Simulation summary

r2SCAN+rVV10 with PBEsol's Born charges and ε∞ run on (Sr, Hf) co-substituted perovskite BaTiO3 (2 Sr on Ba sites and 2 Hf on Ti sites per 8 formula units), 1 SQS, σ = 0, Cm, apc ≤ bpc ≤ cpc, monodomain, 0 K, clamped lattice (remark: this method missed its lab check; the cell is polar, so this may be a frozen ferroelectric's response) finished: dielectric constant along b between fields of ±1 MV/cm = 55.1, induced polarization along b at 1 MV/cm (stiffer sense) = 4.00 μC/cm2, ESD at 1 MV/cm along b (stiffer bias polarity) = 1.93 J/cm³, field-induced polarization at 1 MV/cm along b in the softer sense = 5.58 μC/cm2, stored energy density U under an electric field of 1 MV/cm in the more polarizable sense along b = 3.08 J/cm³
LDA run on perovskite SrZrO3 with 1 Mg for Zr and 2 La for Sr in 8 formula units, lowest arrangement found, stress-free, space group P1, pseudocubic axes a ≤ b ≤ c, single domain at 0 K and fixed strain (remark: not checked against measurements; the cell is polar, so this may be a frozen ferroelectric's response) finished: effective dielectric constant along the a axis over a ±1 MV/cm field range = 31.8, polarization change ΔP along a under 1 MV/cm applied in the dielectrically stiffer sense = 2.72 μC/cm2, stored energy density at 1 MV/cm along a (stiffer field polarity) = 1.36 J/cm³, induced dipole moment per unit volume along a at 1 MV/cm (softer bias polarity) = 2.73 μC/cm2, stored energy density ∫E dP from 0 to 1 MV/cm along a, in the softer sense = 1.37 J/cm³
LDA run on Ti-site-substituted CaTiO3 in the perovskite structure (1 C per 8 f.u.), stress-free, space group P1, pseudocubic axes a ≤ b ≤ c, single domain at 0 K and fixed strain (remark: the same calculation in r2SCAN+rVV10 missed its lab check; the cell is polar, so this may be a frozen ferroelectric's response; r2SCAN+rVV10 overestimates undoped CaTiO3's permittivity) finished: εr along c between E = −1 and +1 MV/cm = 79.5, P_ind (1 MV/cm, c axis, stiffer polarity) = 6.44 μC/cm2, stored energy per unit volume at 1 MV/cm applied along c in the stiffer sense = 2.95 J/cm³, induced dipole moment per unit volume at 1 MV/cm along +c or −c, whichever is dielectrically softer = 7.46 μC/cm2, energy stored per unit volume at 1 MV/cm with the field along c in the more easily polarised sense = 3.38 J/cm³
LDA run on (Nd, Al) co-substituted perovskite SrTiO3 (4 Nd on Sr sites and 4 Al on Ti sites per 8 formula units), one quasi-random supercell, σ = 0, SG Cc, pseudocubic setting a ≤ b ≤ c, one domain, 0 K, clamped (constant strain) (remark: the same calculation in r2SCAN+rVV10 missed its lab check; omits the quantum motion that keeps real SrTiO3 non-polar) finished: effective dielectric constant along the a axis over a ±1 MV/cm field range = 38.4, polarization change ΔP along a under 1 MV/cm applied in the dielectrically stiffer sense = 3.31 μC/cm2, stored energy density at 1 MV/cm along a (stiffer field polarity) = 1.64 J/cm³, induced dipole moment per unit volume along a at 1 MV/cm (softer bias polarity) = 3.31 μC/cm2, stored energy density ∫E dP from 0 to 1 MV/cm along a, in the softer sense = 1.65 J/cm³
r2SCAN+rVV10 with PBEsol's Born charges and ε∞ run on Al-doped anatase TiO2 with 2 Al substituting for Ti and 1 oxygen vacancy per 32 formula units, lowest-energy configuration found, relaxed to zero stress, space group C2/m, parent anatase axes with a ≤ b, single domain at 0 K and constant strain (remark: this method missed its lab check) finished: dielectric constant along b between fields of ±1 MV/cm = 52.2, field-induced polarization along b at 1 MV/cm = 4.53 μC/cm2, energy stored per unit volume in a 1 MV/cm field parallel to b = 2.26 J/cm³
r2SCAN+rVV10 with PBEsol's Born charges and ε∞ run on (Sc, F) co-substituted perovskite SrZrO3 (1 Sc on Zr sites and 1 F on O sites per 8 formula units), most stable configuration found, fully relaxed, P1 symmetry, pseudocubic a ≤ b ≤ c, clamped single-domain values at 0 K (remark: not checked against measurements; the cell is polar, so this may be a frozen ferroelectric's response) finished: εr along c between E = −1 and +1 MV/cm = 32.2, P_ind (1 MV/cm, c axis, stiffer polarity) = 2.76 μC/cm2, stored energy per unit volume at 1 MV/cm applied along c in the stiffer sense = 1.37 J/cm³, induced dipole moment per unit volume at 1 MV/cm along +c or −c, whichever is dielectrically softer = 2.77 μC/cm2, energy stored per unit volume at 1 MV/cm with the field along c in the more easily polarised sense = 1.38 J/cm³
r2SCAN+rVV10 with PBEsol's Born charges and ε∞ run on perovskite SrHfO3 with 1 W for Hf and 1 Sr vacancy in 8 formula units, lowest arrangement found, stress-free, space group P1, pseudocubic axes a ≤ b ≤ c, single domain at 0 K and fixed strain (remark: not checked against measurements; the cell is polar, so this may be a frozen ferroelectric's response) finished: effective dielectric constant along the a axis over a ±1 MV/cm field range = 38.9, polarization change ΔP along a under 1 MV/cm applied in the dielectrically stiffer sense = 3.25 μC/cm2, stored energy density at 1 MV/cm along a (stiffer field polarity) = 1.59 J/cm³, induced dipole moment per unit volume along a at 1 MV/cm (softer bias polarity) = 3.46 μC/cm2, stored energy density ∫E dP from 0 to 1 MV/cm along a, in the softer sense = 1.73 J/cm³
r2SCAN+rVV10 with PBEsol's Born charges and ε∞ run on anatase TiO2:Y,W (2 Y and 1 W at Ti sites, 16-formula-unit cell), energetically most favorable arrangement found, stress-free cell (P1), referred to ideal anatase axes with a ≤ b, mechanically clamped single-domain response at 0 K (remark: this method missed its lab check; the cell is polar, so this may be a frozen ferroelectric's response) finished: dielectric constant along b between fields of ±1 MV/cm = 48.4, induced polarization along b at 1 MV/cm (stiffer sense) = 4.10 μC/cm2, ESD at 1 MV/cm along b (stiffer bias polarity) = 2.03 J/cm³, field-induced polarization at 1 MV/cm along b in the softer sense = 4.29 μC/cm2, stored energy density U under an electric field of 1 MV/cm in the more polarizable sense along b = 2.16 J/cm³
PBEsol run on TiO2 in the rutile structure with Ti partially replaced by Gd and Ta (1 and 1, respectively, in 16 formula units), Cm symmetry, lowest in energy of the configurations tested, zero-stress cell, axes as in ideal rutile (a ≤ b), single domain at constant strain and 0 K (remark: the same calculation in r2SCAN+rVV10 missed its lab check; the rutile cell can't hold a distortion that may lower it; functionals disagree on how polar it is; the cell is polar, so this may be a frozen ferroelectric's response; undoped rutile TiO2 comes out much too soft) finished: dielectric constant along b between fields of ±1 MV/cm = 261, induced polarization along b at 1 MV/cm (stiffer sense) = 20.98 μC/cm2, ESD at 1 MV/cm along b (stiffer bias polarity) = 10.52 J/cm³, field-induced polarization at 1 MV/cm along b in the softer sense = 25.07 μC/cm2, stored energy density U under an electric field of 1 MV/cm in the more polarizable sense along b = 12.43 J/cm³
r2SCAN+rVV10 with PBEsol's Born charges and ε∞ run on CaTiO3/CaHfO3 superlattice (perovskite structure, (001) orientation), 1:1 cation-plane layering, stress-free cell, P21 symmetry, pc axes with a ≤ b, single domain at 0 K under fixed strain (remark: this method missed its lab check; the cell is polar, so this may be a frozen ferroelectric's response; r2SCAN+rVV10 overestimates undoped CaTiO3's permittivity) finished: out-of-plane dielectric constant between fields of ±1 MV/cm = 39.2, ΔP⊥ at an out-of-plane field of 1 MV/cm = 3.38 μC/cm2, energy stored per unit volume at 1 MV/cm along the layer normal = 1.68 J/cm³
LDA run on Ba-site-substituted BaTiO3 in the perovskite structure (1 Zn per 8 f.u.), SG P4mm, relaxed to stress = 0, apc ≤ bpc ≤ cpc, 1 domain, 0 K, const. strain (remark: the same calculation in r2SCAN+rVV10 missed its lab check; the cell is polar, so this may be a frozen ferroelectric's response) finished: dielectric constant along b between fields of ±1 MV/cm = 113, field-induced polarization along b at 1 MV/cm = 9.90 μC/cm2, energy stored per unit volume in a 1 MV/cm field parallel to b = 4.36 J/cm³
LDA run on Ruddlesden-Popper Sr5Ti4O13 with 1 La for Sr and 1 Na for Sr in 2 formula units, lowest arrangement found, stress-free, space group C2, the ideal Ruddlesden-Popper cell's axes a ≤ b, single domain at 0 K and fixed strain (remark: the same calculation in r2SCAN+rVV10 missed its lab check; functionals disagree on whether it's polar; the cell is polar, so this may be a frozen ferroelectric's response; its symmetry isn't settled) finished: dielectric constant along b between fields of ±1 MV/cm = 117, field-induced polarization along b at 1 MV/cm = 10.27 μC/cm2, energy stored per unit volume in a 1 MV/cm field parallel to b = 4.40 J/cm³
LDA run on W-doped rutile TiO2 (2 W on Ti sites and 1 Ti vacancy per 16 formula units), lowest arrangement found, stress-free, space group Fmmm, the ideal rutile cell's axes a ≤ b, single domain at 0 K and fixed strain (remark: the same calculation in r2SCAN+rVV10 missed its lab check; functionals disagree on whether it's polar; undoped rutile TiO2 comes out much too soft) finished: εr along c between E = −1 and +1 MV/cm = 191, induced polarisation along the c axis at 1 MV/cm = 16.85 μC/cm2, energy storage density at 1 MV/cm along c = 7.11 J/cm³
r2SCAN+rVV10 with PBEsol's Born charges and ε∞ run on BaTiO3/BaSnO3 superlattice (perovskite structure, (001) orientation), 2 and 2 cation planes in turn, stress-free, space group Amm2, pseudocubic axes a ≤ b, single domain at 0 K and fixed strain (remark: this method missed its lab check) finished: out-of-plane dielectric constant between fields of ±1 MV/cm = 28.3, ΔP⊥ at an out-of-plane field of 1 MV/cm = 2.42 μC/cm2, energy stored per unit volume at 1 MV/cm along the layer normal = 1.21 J/cm³
LDA run on Ruddlesden-Popper phase Ca4Zr3O10, (001)-oriented single-domain P21/c film, misfit strain um = -2%, parent RP axes ordered a ≤ b, 0 K, fixed-strain boundary conditions (remark: not checked against measurements; the Ruddlesden-Popper cell can't hold tilts that may lower it) finished: out-of-plane dielectric constant between fields of ±1 MV/cm = 41.7, field-induced polarization perpendicular to the film at 1 MV/cm = 3.61 μC/cm2, capacitive energy density at 1 MV/cm (E ⊥ film plane) = 1.78 J/cm³
r2SCAN+rVV10 with PBEsol's Born charges and ε∞ run on (Nd, Al) co-substituted perovskite SrTiO3 (6 Nd on Sr sites and 6 Al on Ti sites per 8 formula units), one quasi-random cell, stress-free, space group Amm2, pseudocubic axes a ≤ b ≤ c, single domain at 0 K and fixed strain (remark: not checked against measurements; omits the quantum motion that keeps real SrTiO3 non-polar) finished: effective dielectric constant along the a axis over a ±1 MV/cm field range = 31.2, P_ind along a at 1 MV/cm = 2.67 μC/cm2, stored energy density at 1 MV/cm along a = 1.33 J/cm³